Computed values

HSE06 gives TlPaSiO5 [C2/c] a theoretical minimum direct band gap of 4.01 eV, a bandgap calculated with spin–orbit coupling (SOC) of 3.88 eV and a theoretical minimum vertical band gap in the presence of SOC of 3.88 eV. r2SCAN+rVV10 gives CsCd2ScBr8 [C2/m] an average Cs Bader charge of 0.87 e, an average Cd Bader charge of 1.04 e, an average Sc Bader charge of 1.93 e and an average Br Bader charge of -0.61 e. r2SCAN predicts that Sr3WN3 [P6_3/m] has a Sr-4d N(EF) per eV per Sr atom of 0.19, a W-5d N(EF) per eV per W atom of 0.053 and a N-2p N(EF) per eV per N atom of 0.020. r2SCAN gives Y2Cu2O2SeS [P4mm] a K0 of 95 GPa. r2SCAN predicts that K3Cd2PdF9 [P-3m1] has an in-plane (ab) hole effective mass of 2.1 m0. r2SCAN gives Ni4Zn3Si [P4/mmm] an Im ε_inter at ħω = 0.5 eV of 87, an Im ε_inter at ħω = 0.75 eV of 45, an Im ε_inter at ħω = 1 eV of 29, an Im ε_inter at ħω = 1.25 eV of 23, an Im ε_inter at ħω = 1.5 eV of 17 and an Im ε_inter at ħω = 2 eV of 12. r2SCAN predicts that YV6Sn2Ge4 [P6/mmm] has a reflectance at 450 nm of 43 %, a reflectance at 550 nm of 49 %, a reflectance at 633 nm of 53 % and a reflectance at 650 nm of 54 %. r2SCAN+rVV10 gives Sr3Y3MgS8 [R-3m] an average interband ε₂ between 800 and 2500 nm of 0.14. r2SCAN+U predicts that K2Fe(SO4)2·2H2O [P-1] has a V/N of 11.7 Å3/atom. r2SCAN+rVV10 gives BiAuS2 [P1] an electron mass 6° off the a-axis of 0.18 m0, a me* at 15° from [01−1] of 0.56 m0 and a me* at 11° from [1−1−1] of 1.5 m0. r2SCAN predicts that ordered Mg0.25Zn0.75Ag [Pmm2] has a zz component of the Mg electric-field-gradient tensor in its principal axis system of 0.95 ×10²¹ V/m², a Mg quadrupolar asymmetry parameter ηQ of 0.01, a magnitude of the Mg quadrupole coupling constant of 4.55 MHz and a highest pure quadrupole resonance frequency of magnesium of 1.36 MHz. r2SCAN gives Ca2AuZn3Al4 [P-4m2] a theoretical bandgap of 0.00 eV.